Relaxed structures from a DFT study of an O vacancy near the interface of amorphous Al2O3 on ZnO(11-20)

They can include metastable forms and reference structures, such as a clean host or a free molecule. Learned potentials proposed many of the starting structures, and made any amorphous part.

A reaction's end (Al50H2O138Zn64, charge +2), relaxed in r2SCAN:
254
Lattice="11.2082 0 0 0 10.4233 0 0 0 24.4161" pbc="T T T"
Zn 7.536 2.706 0.245
O 3.942 7.167 0.52
O 9.663 1.745 0.593
Zn 3.823 5.168 0.625
O 7.569 10.06 0.603
Zn 9.556 10.212 0.596
O 7.556 4.607 0.712
Zn 1.859 2.623 0.793
O 1.865 4.627 0.768
Zn 1.996 7.92 0.777
Zn 7.635 7.941 0.831
O 2 9.821 0.8
Zn 3.744 0.084 0.93
O 3.778 2.089 0.857
Zn 9.308 5.257 0.947
O 9.468 7.288 0.854
O 6.708 2.087 2.207
Zn 6.629 5.205 2.248
Zn 6.719 0.137 2.29
Zn 10.332 2.528 2.253
O 4.722 4.656 2.299
Zn 4.819 7.806 2.252
O 4.874 9.795 2.334
Zn 1.027 10.408 2.333
O 1.024 1.969 2.389
Zn 4.872 2.692 2.399
O 10.403 4.522 2.385
O 1.12 7.182 2.435
O 6.673 7.2 2.362
Zn 10.478 7.819 2.437
O 10.383 9.774 2.353
Zn 1.03 5.231 2.471
O 9.454 1.964 3.934
Zn 7.599 2.63 3.851
O 7.573 4.598 3.93
O 3.902 7.208 3.912
O 7.611 9.78 3.884
Zn 3.887 10.408 3.923
Zn 9.468 10.413 3.947
O 3.891 1.967 3.955
Zn 2.015 2.573 3.965
O 2.017 4.549 4.013
Zn 3.861 5.233 3.954
Zn 9.447 5.169 3.99
O 9.476 7.148 4.006
Zn 2.038 7.837 4.019
Zn 7.613 7.795 3.961
O 2.016 9.806 3.979
O 6.696 1.95 5.531
Zn 10.41 2.57 5.527
Zn 6.669 5.205 5.533
Zn 4.821 7.796 5.544
O 4.832 9.773 5.537
Zn 6.694 10.398 5.471
O 1.066 1.946 5.588
Zn 4.829 2.592 5.555
O 10.413 4.542 5.602
O 4.807 4.567 5.568
Zn 1.068 5.175 5.606
O 1.08 7.151 5.618
O 6.688 7.18 5.609
Zn 10.422 7.779 5.591
O 10.386 9.758 5.591
Zn 1.035 10.396 5.551
Zn 7.653 2.589 7.106
O 7.629 4.551 7.149
O 7.637 9.74 7.146
Zn 3.789 10.388 7.064
O 3.886 1.939 7.178
O 9.498 1.924 7.188
Zn 2.014 2.57 7.172
O 2.014 4.539 7.227
Zn 3.877 5.171 7.18
Zn 9.503 5.159 7.217
O 3.901 7.144 7.181
O 9.494 7.139 7.23
Zn 2.028 7.747 7.216
Zn 7.632 7.755 7.211
O 1.961 9.724 7.168
Zn 9.502 10.379 7.216
Zn 6.455 0.072 8.418
Zn 6.673 5.114 8.735
O 4.749 9.728 8.651
O 1.107 1.901 8.821
O 6.718 1.932 8.781
Zn 10.452 2.533 8.769
Zn 4.818 2.556 8.781
O 4.817 4.517 8.81
O 10.441 4.499 8.843
Zn 1.104 5.138 8.849
Zn 10.449 7.731 8.809
Zn 4.829 7.761 8.801
Zn 1.132 10.348 8.8
O 1.103 7.122 8.873
O 6.716 7.128 8.884
O 10.42 9.721 8.879
H 7.731 9.653 10.04
O 7.656 4.498 10.337
O 9.53 1.81 10.424
O 3.984 1.891 10.437
Zn 2.123 2.538 10.359
Zn 7.658 2.489 10.396
O 3.935 7.049 10.402
O 9.549 7.075 10.446
Zn 2.109 7.734 10.424
H 7.043 9.589 10.405
O 2.08 9.707 10.398
Zn 3.971 10.32 10.399
O 2.028 4.513 10.471
Zn 9.562 5.036 10.503
Zn 3.91 5.09 10.452
Zn 7.638 7.247 10.544
Zn 9.945 10.356 10.612
O 5.377 9.446 11.383
O 1.244 1.787 12.008
Zn 10.577 2.406 11.979
Zn 4.894 7.708 12.018
O 6.796 1.796 12.104
Zn 4.877 2.433 12.117
O 10.57 4.356 12.082
O 4.903 4.459 12.106
Zn 6.784 4.97 12.074
Zn 10.507 7.593 12.091
Zn 1.181 5.155 12.192
O 1.267 7.193 12.238
O 10.607 9.586 12.236
Zn 1.317 10.22 12.15
O 6.765 6.962 12.29
Zn 6.492 10.265 12.64
O 8.095 4.1 13.119
O 8.105 9.256 13.114
O 9.28 6.501 13.205
O 2.832 9.418 13.194
O 2.496 4.213 13.317
O 9.37 1.512 13.422
O 3.627 1.652 13.436
Al 2.09 2.502 13.445
O 3.823 6.779 13.396
Al 7.823 2.433 13.451
Al 4.034 5.022 13.629
Al 7.911 7.546 13.575
Al 2.371 7.763 13.567
Al 9.73 4.823 13.675
Al 9.626 9.95 13.918
Al 3.762 0.092 14.235
O 0.657 2.866 14.37
O 0.257 5.532 14.367
O 5.49 10.159 14.405
O 11.188 0.269 14.617
O 6.846 2.022 14.841
O 9.982 8.349 14.821
Al 10.46 1.957 14.861
O 4.932 4.186 14.876
O 9.573 3.678 15.084
O 1.425 8.14 15.07
Al 11.197 7.072 15.157
O 7.542 7.367 15.317
Al 6.814 0.322 15.443
Al 1.311 4.319 15.39
O 8.57 10.385 15.501
O 2.642 0.274 15.663
O 2.784 5.54 15.679
Al 1.039 9.841 15.733
O 2.481 3.01 16.033
Al 6.206 3.252 15.967
Al 3.811 4.14 16.313
O 6.898 4.895 16.257
O 4.986 7.749 16.325
Al 9.005 7.811 16.274
Al 6.332 6.568 16.426
O 10.171 1.803 16.611
O 10.332 6.68 16.635
Al 9.957 3.559 16.826
O 4.729 2.652 16.929
O 0.332 4.384 16.901
Al 3.209 1.565 16.965
Al 3.461 6.738 16.988
O 6.335 0.103 17.09
Al 9.474 0.181 17.11
O 11.162 9.746 17.209
O 7.337 2.781 17.355
O 4.571 5.377 17.483
O 1.75 6.816 17.724
O 8.753 8.83 17.669
Al 5.038 9.12 17.692
O 3.932 0.061 17.881
Al 7.448 4.625 17.938
Al 0.185 5.917 18.008
O 7.234 6.637 17.989
O 9.211 4.475 18.17
Al 7.045 1.307 18.256
O 3.907 7.871 18.431
O 2.15 1.583 18.473
O 8.688 0.752 18.626
O 2.813 4.15 18.894
Al 7.63 8.13 18.885
Al 11.138 9.036 18.879
Al 1.337 3.065 19.129
Al 4.526 4.536 19.084
O 10.699 7.317 19.13
O 6.285 4.203 19.244
Al 2.381 7.642 19.166
O 6.172 9.129 19.161
Al 2.844 0.139 19.255
O 1.661 9.235 19.32
O 10.872 2.406 19.355
O 0.414 4.763 19.426
Al 9.987 3.969 19.768
O 6.297 1.506 19.929
Al 9.702 1.278 20.102
O 10.407 9.963 20.187
O 8.657 2.795 20.312
Al 6.989 3.164 20.545
O 2.194 6.64 20.508
O 8.179 7.753 20.503
Al 5.755 10.283 20.476
Al 2.338 4.809 20.709
Al 9.816 6.976 20.665
O 3.949 10.31 20.681
O 4.205 4.747 20.82
O 1.776 3.046 20.895
O 9.495 5.248 20.924
O 6.893 4.407 21.825
O 11.054 7.668 21.773
O 6.674 9.668 21.852
O 1.399 0.164 22.021
O 10.154 1.176 21.972
Al 10.893 9.921 21.964
Al 5.301 5.099 22.14
O 5.471 6.859 22.148
Al 7.118 7.799 22.129
Al 1.654 1.968 22.225
Al 1.616 7.105 22.164
O 1.838 5.281 22.392
Al 3.151 10.118 22.361
Al 8.666 4.954 22.525
O 2.944 8.28 22.547
O 3.309 1.58 22.738
O 8.499 6.809 22.788
O 8.792 3.302 23.105
Al 10.122 2.266 23.377
Al 4.59 7.929 23.417
O 0.677 2.759 23.515
O 4.638 4.179 23.526
O 10.174 9.233 23.455
O 6.134 1.581 23.642
O 10.302 5.325 23.611
Al 10.229 7.377 23.571
O 4.531 9.815 23.585
Al 6.374 10.171 23.619
Al 4.562 2.403 23.686
Al 0.844 5.094 23.793
O 6.401 8.254 23.819
O 0.873 6.997 23.928

A reaction's end (Al50H2O138Zn64, charge +2), relaxed in r2SCAN:
254
Lattice="11.2082 0 0 0 10.4233 0 0 0 24.4161" pbc="T T T"
Zn 7.519 2.715 0.237
O 3.941 7.173 0.518
O 9.692 1.743 0.59
Zn 3.826 5.172 0.61
O 7.567 10.059 0.6
Zn 9.56 10.213 0.589
O 7.554 4.611 0.718
Zn 1.864 2.624 0.789
O 1.869 4.624 0.757
O 9.472 7.284 0.846
Zn 1.987 7.922 0.759
Zn 7.641 7.939 0.81
O 2.003 9.82 0.823
Zn 3.749 0.083 0.928
O 3.783 2.091 0.851
Zn 9.312 5.251 0.931
O 6.722 2.095 2.202
Zn 10.347 2.537 2.248
Zn 6.634 5.228 2.246
Zn 4.824 7.825 2.237
Zn 6.735 0.142 2.299
O 4.73 4.668 2.291
O 4.882 9.813 2.346
O 1.04 1.98 2.397
Zn 4.883 2.701 2.386
O 10.414 4.533 2.377
O 1.128 7.193 2.439
O 6.681 7.223 2.361
Zn 10.486 7.829 2.419
O 10.384 9.785 2.356
Zn 1.033 10.417 2.352
Zn 1.043 5.241 2.457
Zn 7.622 2.655 3.832
Zn 3.909 0.011 3.946
O 9.477 1.988 3.941
O 7.591 4.626 3.927
Zn 3.875 5.254 3.943
O 3.923 7.23 3.915
Zn 7.632 7.837 3.94
O 7.619 9.819 3.925
Zn 9.489 0.012 3.958
O 3.913 1.994 3.958
Zn 2.033 2.59 3.972
O 2.033 4.57 4.008
Zn 9.469 5.194 3.978
O 9.49 7.175 4.009
Zn 2.058 7.863 4.007
O 2.037 9.829 3.998
Zn 6.706 0.027 5.532
O 6.715 2.004 5.521
Zn 10.453 2.597 5.524
Zn 6.687 5.244 5.517
Zn 4.838 7.844 5.531
Zn 1.101 0 5.598
O 1.106 1.975 5.614
Zn 4.844 2.633 5.551
O 4.828 4.614 5.574
O 10.442 4.574 5.589
Zn 1.101 5.2 5.607
O 1.126 7.18 5.628
O 6.706 7.22 5.611
Zn 10.474 7.809 5.569
O 4.849 9.812 5.574
O 10.437 9.787 5.594
Zn 7.715 2.593 7.066
O 7.672 4.598 7.131
Zn 7.729 7.873 7.093
Zn 3.912 0.003 7.168
O 3.922 1.981 7.18
O 9.546 1.952 7.187
Zn 2.039 2.591 7.218
O 2.049 4.569 7.228
Zn 3.891 5.229 7.173
Zn 9.556 5.201 7.209
O 3.945 7.208 7.2
O 9.529 7.179 7.217
Zn 2.047 7.807 7.23
O 2.053 9.783 7.224
O 7.637 9.843 7.21
Zn 9.541 10.401 7.217
Zn 6.701 4.767 8.731
Zn 6.769 0.176 8.804
O 6.774 2.149 8.821
Zn 10.492 2.512 8.801
Zn 4.807 2.582 8.787
O 10.473 4.491 8.807
O 4.818 4.592 8.827
Zn 10.489 7.784 8.81
Zn 4.765 7.878 8.81
O 4.943 9.85 8.791
Zn 1.102 10.39 8.831
O 1.159 1.945 8.879
Zn 1.131 5.154 8.853
O 1.14 7.137 8.866
O 10.427 9.759 8.88
O 6.822 7.537 9.023
H 7.023 8.462 9.259
H 7.763 10.034 10.161
O 3.984 1.96 10.422
O 7.654 4.731 10.398
O 9.635 7.013 10.4
O 3.965 7.139 10.42
O 2.057 9.712 10.392
Zn 3.888 10.405 10.373
O 9.573 1.879 10.461
Zn 2.099 2.553 10.511
Zn 7.749 2.584 10.48
O 2.032 4.545 10.493
Zn 9.697 4.989 10.504
Zn 3.889 5.163 10.467
Zn 2.074 7.75 10.472
Zn 9.521 10.296 10.546
Zn 7.755 6.886 10.681
O 4.892 9.717 11.912
O 6.788 1.829 12.073
Zn 10.671 2.322 12.053
Zn 4.858 2.497 12.107
O 10.563 4.295 12.097
O 4.818 4.508 12.129
Zn 10.474 7.611 12.077
Zn 4.85 7.737 12.079
Zn 1.188 10.227 12.128
O 1.334 1.762 12.162
Zn 6.675 4.978 12.228
Zn 1.171 5.086 12.232
O 1.212 7.145 12.228
O 10.505 9.599 12.152
O 6.676 6.988 12.33
Zn 6.662 10.265 12.435
O 8.055 4.074 13.087
O 9.193 6.452 13.104
O 8.104 9.206 13.054
O 2.644 9.394 13.2
O 9.308 1.481 13.412
O 3.742 1.598 13.405
O 2.429 4.153 13.421
O 3.73 6.786 13.408
Al 7.789 2.419 13.473
Al 4.103 10.313 13.539
Al 7.889 7.535 13.605
Al 2.262 7.749 13.586
Al 9.688 4.798 13.652
Al 3.938 5.037 13.681
Al 2.183 2.364 13.822
Al 9.581 9.915 13.887
O 0.179 5.54 14.345
O 5.636 10.028 14.331
O 0.548 2.841 14.364
O 11.094 0.213 14.598
O 6.791 2.004 14.839
O 9.857 8.267 14.783
Al 10.386 1.903 14.858
O 4.918 4.208 14.87
O 9.495 3.669 15.073
O 1.332 8.113 15.086
Al 11.122 7.063 15.169
Al 1.266 4.33 15.289
O 7.478 7.3 15.32
Al 6.795 0.291 15.426
O 8.542 10.363 15.48
O 2.455 0.369 15.645
O 2.755 5.535 15.671
Al 1.002 9.852 15.716
O 2.508 2.969 15.764
Al 6.156 3.22 15.976
Al 3.77 4.129 16.289
O 6.882 4.848 16.256
O 4.951 7.726 16.311
Al 8.922 7.745 16.294
Al 6.26 6.501 16.44
O 10.124 1.786 16.609
O 10.279 6.642 16.645
Al 9.964 3.549 16.791
Al 3.167 1.482 16.858
O 4.649 2.657 16.926
O 0.351 4.362 16.856
Al 3.435 6.741 16.977
O 6.308 0.08 17.076
Al 9.436 0.147 17.094
O 11.098 9.714 17.197
O 7.278 2.739 17.363
O 4.572 5.379 17.446
O 1.728 6.813 17.713
O 8.691 8.806 17.656
Al 5.013 9.102 17.654
O 3.898 0.028 17.83
Al 7.44 4.571 17.923
Al 0.176 5.904 17.99
O 7.217 6.605 17.976
O 9.204 4.431 18.148
Al 7.019 1.261 18.253
O 2.143 1.598 18.413
O 3.89 7.854 18.427
O 8.667 0.723 18.624
O 2.797 4.156 18.834
Al 7.588 8.101 18.879
Al 11.115 9.032 18.868
Al 4.514 4.517 19.044
Al 1.33 3.052 19.101
O 10.685 7.308 19.121
O 6.139 9.112 19.149
Al 2.825 0.148 19.204
O 6.269 4.188 19.232
Al 2.358 7.648 19.151
O 1.639 9.243 19.301
O 10.869 2.385 19.362
O 0.4 4.746 19.399
Al 9.974 3.947 19.752
O 6.277 1.485 19.926
Al 9.684 1.261 20.09
O 10.39 9.95 20.193
O 8.641 2.779 20.303
Al 6.97 3.143 20.528
O 2.169 6.641 20.491
O 8.155 7.733 20.495
Al 5.725 10.264 20.462
Al 9.801 6.963 20.649
Al 2.324 4.812 20.677
O 3.918 10.313 20.654
O 4.187 4.744 20.782
O 1.788 3.042 20.863
O 9.481 5.232 20.907
O 6.874 4.391 21.809
O 11.035 7.637 21.771
O 6.65 9.656 21.841
O 1.384 0.173 22.026
O 10.141 1.179 21.973
Al 10.882 9.931 21.963
Al 5.281 5.091 22.109
O 5.456 6.851 22.143
Al 7.104 7.788 22.118
Al 1.653 1.979 22.206
Al 1.603 7.094 22.153
Al 3.137 10.118 22.341
O 1.834 5.271 22.371
Al 8.648 4.944 22.506
O 2.929 8.277 22.538
O 3.302 1.582 22.728
O 8.48 6.794 22.786
O 8.775 3.3 23.111
Al 10.118 2.274 23.37
Al 4.577 7.928 23.406
O 0.676 2.791 23.494
O 4.627 4.178 23.507
O 10.174 9.224 23.45
O 6.127 1.577 23.639
O 10.298 5.316 23.597
Al 10.228 7.362 23.556
O 4.518 9.815 23.575
Al 6.365 10.166 23.61
Al 4.556 2.401 23.674
Al 0.841 5.062 23.77
O 6.391 8.252 23.813
O 0.873 6.981 23.922

A reaction's end (Al50H2O138Zn64, charge +2), relaxed in r2SCAN:
254
Lattice="11.2082 0 0 0 10.4233 0 0 0 24.4161" pbc="T T T"
Zn 7.535 2.708 0.24
O 3.941 7.169 0.515
O 9.662 1.747 0.588
Zn 3.821 5.17 0.62
O 7.568 10.062 0.598
Zn 9.554 10.214 0.592
O 7.554 4.609 0.707
Zn 1.858 2.626 0.788
O 1.863 4.629 0.763
O 9.466 7.29 0.849
Zn 1.994 7.923 0.772
Zn 7.633 7.943 0.826
O 1.999 9.823 0.796
Zn 3.743 0.086 0.925
O 3.777 2.091 0.852
Zn 9.306 5.259 0.943
O 6.707 2.089 2.203
Zn 10.331 2.531 2.249
Zn 6.627 5.207 2.243
Zn 4.818 7.808 2.247
Zn 6.718 0.139 2.285
O 4.721 4.658 2.294
O 4.873 9.797 2.329
O 10.381 9.776 2.348
Zn 1.025 10.41 2.328
O 1.022 1.972 2.384
Zn 4.87 2.694 2.395
O 10.402 4.524 2.38
O 1.118 7.184 2.43
O 6.672 7.202 2.357
Zn 10.477 7.821 2.432
Zn 1.029 5.233 2.466
Zn 7.598 2.632 3.846
O 9.453 1.966 3.929
O 7.572 4.6 3.925
Zn 3.86 5.235 3.949
O 3.9 7.21 3.907
O 7.609 9.782 3.879
Zn 3.885 10.41 3.918
Zn 9.467 10.415 3.942
O 3.89 1.969 3.95
Zn 2.014 2.575 3.96
O 2.015 4.552 4.008
Zn 9.446 5.171 3.985
O 9.475 7.15 4.002
Zn 2.037 7.839 4.014
Zn 7.612 7.797 3.956
O 2.014 9.808 3.974
O 6.694 1.953 5.526
Zn 4.827 2.594 5.55
Zn 10.409 2.572 5.522
Zn 6.667 5.207 5.528
Zn 4.82 7.798 5.54
O 4.831 9.776 5.532
Zn 1.033 10.398 5.546
Zn 6.693 10.4 5.466
O 1.065 1.948 5.583
O 10.411 4.545 5.597
O 4.806 4.569 5.563
Zn 1.066 5.177 5.601
O 1.079 7.153 5.613
O 6.687 7.182 5.604
Zn 10.421 7.781 5.586
O 10.384 9.76 5.586
Zn 7.652 2.592 7.101
O 7.628 4.553 7.144
O 7.635 9.743 7.141
Zn 3.787 10.39 7.059
O 3.884 1.941 7.173
O 9.497 1.926 7.184
Zn 2.013 2.573 7.167
O 2.013 4.542 7.222
Zn 3.875 5.174 7.175
Zn 9.502 5.161 7.212
O 3.899 7.146 7.177
O 9.493 7.141 7.225
Zn 2.027 7.749 7.212
Zn 7.631 7.757 7.206
O 1.959 9.726 7.163
Zn 9.5 10.381 7.212
Zn 6.451 0.076 8.411
O 4.747 9.73 8.646
Zn 6.671 5.115 8.73
O 1.105 1.903 8.817
O 6.716 1.935 8.776
Zn 10.451 2.535 8.764
Zn 4.816 2.559 8.776
O 4.816 4.519 8.806
O 10.44 4.501 8.838
Zn 1.103 5.14 8.845
Zn 10.447 7.733 8.805
Zn 4.828 7.763 8.796
Zn 1.131 10.351 8.796
O 1.101 7.124 8.869
O 6.715 7.13 8.879
O 10.418 9.723 8.875
H 7.74 9.653 10.028
O 7.655 4.5 10.332
O 9.529 1.812 10.42
O 3.982 1.893 10.432
Zn 2.122 2.54 10.354
Zn 7.657 2.491 10.391
Zn 3.909 5.093 10.447
O 3.934 7.051 10.398
O 9.548 7.077 10.441
Zn 2.108 7.736 10.419
H 7.054 9.59 10.395
O 2.079 9.709 10.393
Zn 3.971 10.322 10.395
O 2.026 4.514 10.467
Zn 9.56 5.037 10.498
Zn 7.636 7.248 10.539
Zn 9.944 10.358 10.608
O 5.376 9.448 11.377
O 1.242 1.789 12.003
Zn 10.576 2.408 11.975
Zn 4.893 7.71 12.013
O 6.795 1.798 12.099
Zn 4.876 2.435 12.112
O 10.568 4.358 12.077
O 4.902 4.461 12.101
Zn 6.782 4.971 12.069
Zn 10.506 7.595 12.086
Zn 1.317 10.222 12.145
Zn 1.18 5.157 12.187
O 1.266 7.195 12.234
O 10.606 9.588 12.232
O 6.763 6.964 12.285
Zn 6.492 10.266 12.633
O 8.095 4.102 13.114
O 8.104 9.258 13.11
O 9.279 6.503 13.201
O 2.831 9.419 13.19
O 2.495 4.216 13.312
O 9.369 1.514 13.417
O 3.626 1.654 13.431
Al 7.822 2.435 13.446
Al 2.089 2.504 13.441
O 3.822 6.781 13.391
Al 4.033 5.024 13.623
Al 7.91 7.548 13.57
Al 2.37 7.765 13.563
Al 9.729 4.825 13.67
Al 9.625 9.952 13.914
Al 3.762 0.094 14.23
O 0.656 2.869 14.366
O 0.256 5.534 14.363
O 5.489 10.161 14.399
O 11.187 0.272 14.613
O 6.845 2.024 14.837
O 9.981 8.351 14.817
Al 10.459 1.959 14.857
O 4.931 4.188 14.872
O 9.572 3.68 15.08
O 1.424 8.142 15.065
Al 11.197 7.074 15.152
O 7.541 7.369 15.313
Al 6.813 0.323 15.438
Al 1.31 4.321 15.386
O 8.569 10.387 15.496
O 2.641 0.276 15.658
O 2.783 5.542 15.675
Al 1.038 9.843 15.728
O 2.48 3.012 16.028
Al 6.205 3.254 15.962
Al 3.81 4.142 16.308
O 6.897 4.897 16.252
O 4.985 7.752 16.32
Al 9.004 7.813 16.269
Al 6.331 6.57 16.421
O 10.17 1.805 16.606
O 10.331 6.682 16.63
Al 9.956 3.561 16.821
O 4.728 2.654 16.924
O 0.331 4.386 16.896
Al 3.208 1.567 16.96
Al 3.46 6.741 16.983
O 6.334 0.105 17.085
Al 9.473 0.183 17.105
O 11.161 9.748 17.204
O 7.336 2.783 17.35
O 4.57 5.379 17.479
O 1.749 6.818 17.72
O 8.752 8.832 17.664
Al 5.037 9.122 17.687
O 3.931 0.063 17.876
Al 7.446 4.627 17.933
Al 0.184 5.919 18.004
O 7.232 6.639 17.984
O 9.21 4.477 18.166
Al 7.043 1.309 18.251
O 3.905 7.873 18.426
O 2.148 1.585 18.468
O 8.687 0.754 18.621
O 2.812 4.152 18.889
Al 7.629 8.132 18.881
Al 11.136 9.038 18.874
Al 1.336 3.067 19.124
Al 4.525 4.538 19.079
O 10.697 7.319 19.125
O 6.284 4.205 19.239
Al 2.379 7.644 19.161
O 6.171 9.131 19.156
Al 2.843 0.141 19.25
O 1.66 9.237 19.315
O 10.871 2.408 19.35
O 0.413 4.766 19.422
Al 9.985 3.971 19.764
O 6.296 1.508 19.924
Al 9.701 1.28 20.097
O 10.406 9.965 20.182
O 8.656 2.797 20.307
Al 6.988 3.166 20.54
O 2.193 6.642 20.503
O 8.178 7.755 20.498
Al 5.754 10.285 20.471
Al 2.336 4.811 20.704
Al 9.815 6.978 20.661
O 3.947 10.312 20.676
O 4.204 4.749 20.815
O 1.774 3.048 20.89
O 9.493 5.25 20.92
O 6.891 4.409 21.82
O 11.053 7.671 21.768
O 6.673 9.671 21.847
O 1.397 0.166 22.017
O 10.153 1.178 21.968
Al 10.892 9.923 21.959
Al 5.3 5.101 22.135
O 5.47 6.861 22.143
Al 7.117 7.801 22.124
Al 1.653 1.97 22.22
Al 1.614 7.107 22.159
O 1.836 5.283 22.387
Al 3.15 10.12 22.357
Al 8.665 4.956 22.52
O 2.943 8.282 22.543
O 3.308 1.582 22.733
O 8.498 6.811 22.783
O 8.79 3.304 23.1
Al 10.121 2.268 23.372
Al 4.588 7.931 23.412
O 0.676 2.762 23.51
O 4.637 4.181 23.521
O 10.172 9.235 23.451
O 6.132 1.583 23.637
O 10.3 5.327 23.607
Al 10.227 7.379 23.567
O 4.53 9.818 23.58
Al 6.373 10.173 23.614
Al 4.561 2.405 23.681
Al 0.842 5.096 23.788
O 6.399 8.256 23.814
O 0.872 6.999 23.923
